Simulation summary

interstitial H2O (molecular or as 2 OH) in a-In-Ga-Zn-O with In:Ga:Zn = 2:1:2, mean over sites beside voids, Fermi level at the conduction band minimum, against water vapour
functional: r²SCAN
remark: a learned potential made the glass; not checked against measurements, and a related check on crystals missed; without dispersion
formation energy (charge 0, as two hydroxyls): -0.98 eV
formation energy (charge 0, as a whole molecule): -0.76 eV

16-cation-layer free-standing (210) slab of NaCl-type MgO (Fm-3m), 2×1 cell, with 2 HF taken up on each face per 39 Å² cell
functional: r²SCAN+rVV10
remark: not checked against measurements; sensitive to the arrangement of H; the k-mesh can miss a band edge
electron affinity from the bulk CBM, averaged over both surfaces: 0.64 eV

PH3 adsorbed on bare NiSi(010), in the setting Pnma, whose b is the shortest axis, coverage 0.89 per nm², intact
functional: r²SCAN+rVV10
remark: the thin slab distorts; the surface is metastable, as it has a lower form; at best metastable, as a reacted form is lower in r2SCAN+rVV10
q_ads (Bader, net): 0.11 e
ΔΦ_ads: -0.55 eV

second transition state in the aqueous cleavage of the Si-Si bond of Si(OH)3-SiH2OH (a cluster model of silicon) by HF, 3 further explicit waters, etchant at 1 mol/L, associative path; at this point: Si-Si breaks
functional: ωB97M-V/SMD//B3LYP-D4
Wiberg bond index of the Si–Si bond to the leaving group: 0.29
IAO charge on the central Si atom: 1.88 e
leaving-silicon IAO charge: 0.23 e

adsorbate-free (111) surface of CoSi₂ with Si/Co/Si as its top three atomic layers, N atom (bonded to N, and to Si and Co of the surface) of intact adsorbed N2O, coverage 0.91 per nm²
functional: r²SCAN ΔSCF on r²SCAN+rVV10 geometries
remark: its lab check passed, but had no case like this; at best metastable, as a reacted form is lower
N 1s core-electron binding energy (CEBE) from E_F on a scale anchored to one measured line: 398.54 eV

otherwise hydrogen-terminated 4H-SiC(0001̄) surface with steps one bilayer high, reaction CH3* + H* → CH2* + H2(g) (elimination from an adsorbed fragment; the group's H leaves with the other site's H, and its C atom bonds to that site) at an atom of a step's edge and the lower terrace's nearest (Si-CH3 and C-H), 2.62 nm² cell
functional: r²SCAN+rVV10
length of the newly formed C-C bond in the product: 1.63 angstrom

first transition state in the aqueous cleavage of the Si-O bond of SiF3-OPO(OH)2 (a cluster model of phosphosilicate glass) by water (helped by H3PO4), 3 further explicit waters, etchant at 1 mol/L, associative path; at this point: Si-O forms
functional: ωB97M-V/SMD//B3LYP-D4
Wiberg index of the scissile Si–O bond to the leaving group: 0.71
IAO charge on the central Si atom: 2.10 e
leaving-oxygen IAO charge: -0.97 e
Wiberg index of the developing Si···O bond: 0.20

Cl at the Σ11 (332)[1-10] symmetric tilt grain boundary in fcc Cu, one solute atom per 1.20 nm²
functional: r²SCAN
remark: not checked against measurements
segregation energy to the free surface, referenced to a substitutional solute in bulk Cu, most favourable site on either fracture surface (negative favours segregation): -4.12 eV

migration of the N atom from a deeper site toward the Si-terminated (021) surface of ZrSi₂, axes c < a < b, 1.6 N atoms/nm², from its most stable site up to 2.58 Å deep to that on the surface
functional: r²SCAN+rVV10 + harmonic transition-state theory on rescaled rev-vdW-DF2 geometries and vibrations
remark: not checked against measurements; a host atom moved far off its site
rate constant at 200 °C expressed as log₁₀(k/s⁻¹): 8.5
rate constant at 300 °C expressed as log₁₀(k/s⁻¹): 9.3
rate constant at 400 °C expressed as log₁₀(k/s⁻¹): 9.8

gaseous WHCl3⁻, quartet, anion of: trichlorohydridotungsten
functional: r²SCAN-D4//ωB97X-D3(BJ)
remark: the doublet is spin-contaminated, so the true gap may differ much
electronic energy of the doublet relative to the quartet: 0.38 eV

(0001) surface of β-Si₃N₄ covered by 6.0 NH₂ and 6.0 NH per nm², reaction N-HfCl3* + NH3 + NH3 → N-HfCl2(NH2)* + NH3·HCl (co-reactant's ligand exchange; following N-H* + HfCl4 → N-HfCl3* + HCl; the grafted Hf is bonded to one N and three NH2 of the surface), 1.50 nm² cell
functional: ωB97M-V//r²SCAN+rVV10
remark: r2SCAN+rVV10 missed its lab check on barriers
surface reaction barrier from the adsorbed reactant, E_act: 0.62 eV
ΔE_TS with reactants at infinite separation as reference: -0.27 eV
barrier for the back reaction out of an intermediate: 0.39 eV

one HCl molecule on a defect-free, unsupported hexagonal SiO₂ bilayer membrane
functional: rev-vdW-DF2 on r²SCAN+rVV10 geometries
remark: r2SCAN+rVV10 missed its lab check on the few such cases measured; partly strain, at r2SCAN+rVV10's lattice constant
energy at the translocation transition state relative to the isolated gas species and membrane: 1.40 eV
permeation barrier from the physisorbed state: 1.58 eV
maximum energy along the penetration path relative to the in-pore well: 1.32 eV

gas-phase dissociative electron attachment e⁻ + HfF4(PMe3) → HfF3(PMe3) + F⁻
functional: r²SCAN-D4//ωB97X-D3(BJ)
remark: not checked against measurements
thermochemical threshold at 0 K: 3.63 eV

addition MoO₂Br₂(g) + BCl₃(g) → MoO(BCl₂O)Br₂Cl(g)
functional: PW6B95-D3(BJ)//ωB97X-D3(BJ)
remark: not checked against measurements
ΔH‡ (298 K, singlet path, vs. separated reactants): 5.9 kJ/mol

Si(100)-(2×1):H,OH (one of each per dimer, OH at the same end of every dimer in a row), gain peak (mostly the bend of OH bonded to Si) in the infrared difference spectrum (after less before, reacting groups only, field normal to the surface, 20 cm-1 line width) of the step O-H* + Hf(NEtMe)4 → O-Hf(NEtMe)3* + HNEtMe, 1.2 nm² cell
functional: r²SCAN+rVV10
remark: not checked against measurements; this method's intensities are noisy on Si and Ge, and weak ones by twofold or more; the product may have lower forms
increase in infrared intensity per cell (equivalent single line of the same height): 21 km/mol

bare tungsten(110), reaction MoCl5 → MoCl5* (between the inhibitors) at a full inhibitor layer of butylamine (bound by BuNH2 → C4H10N* + ½ H2; 6.1 per nm²), less one molecule per cell,, 1.48 nm² cell
functional: r²SCAN+rVV10
remark: not checked against measurements
E(adsorbed products) − E(separated reactants): -3.14 eV

free pair of neutral silicon and mercury atoms, lowest electronic state found, head-on collision, by centre-of-mass energy
functional: scalar-relativistic CCSD(T)
remark: not checked against measurements
minimum internuclear distance at a collision energy of 1000 eV: 0.583 angstrom

aqueous [Pd(NH3)(H2O)3]²⁺, square planar, singlet
functional: ωB97M-V/SMD//B3LYP-D4 with no outer waters
net atomic charge of palladium from intrinsic atomic orbitals: 1.03 e
intrinsic atomic orbital charge on the ammonia ligand: 0.36 e
mean IAO fragment charge per aquo ligand: 0.20 e
most positive H atomic charge (IAO): 0.454 e

an O vacancy with added N near the interface of amorphous HfO2 on amorphous In2O3, 5.4 Å into the amorphous HfO2 from interface 1
functional: r²SCAN
remark: one site in one model; a metastable level in HSE06; the same calculation in HSE06 missed its lab check
ε(0/-1) − E_VBM, a-In₂O₃: 0.60 eV

ZrF₄(s) (C2/c), etch reaction ZrF4(s) + 2 HCl(g) → ZrF2Cl2(g) + 2 HF(g)
functional: rev-vdW-DF2//r²SCAN+rVV10
remark: only r2SCAN+rVV10 has a lab check's verdict
net reaction energy per atom removed: 2.35 eV

surface reaction NH₃(ads) + I(ads) → NH₂(ads) + HI(ads) on Mo(321)
functional: harmonic transition-state theory on optB88-vdW//rev-vdW-DF2
remark: the same calculation in rev-vdW-DF2 missed its lab check on barriers
base-10 logarithm of the per-site forward rate constant in s⁻¹ at 200 °C and unit coverages: -1.6
base-10 logarithm of the per-site forward rate constant in s⁻¹ at 300 °C and unit coverages: 0.8
base-10 logarithm of the per-site forward rate constant in s⁻¹ at 400 °C and unit coverages: 2.5
common logarithm of the rate constant of the back reaction in s⁻¹ per site, at 300 °C and unit coverages: 10.4

reaction Ni(dmap)* + H* → Ni* + Hdmap* on Ni-terminated δ-Ni2Si(100) (axes b < a < c), Hdmap: 1-dimethylamino-2-propanol, dmap: 1-dimethylamino-2-propoxide
functional: RPBE//rev-vdW-DF2
remark: the saddle is only one stage's, and another may be higher; DFT didn't follow the whole path
E_act vs. separately adsorbed reactants: 1.32 eV

Al adatom on Al-terminated D019 Al3Y(10-11), ideal cut, lowest-energy termination
functional: RPBE
remark: not checked against measurements; this ideal face wouldn't be stable in equilibrium
E_f,eff (300 °C, stoichiometric bulk reference): 0.09 eV

Cr(CO)₆ adsorbed on hydroxylated m-HfO₂(1̄11), 2.3 terminal + 2.3 bridging OH nm⁻², coverage 0.76 per nm², intact
functional: RPBE-D3//r²SCAN+rVV10
remark: not checked against measurements; a bond of the surface opens
E_ad (negative values indicate attraction to the surface): -0.42 eV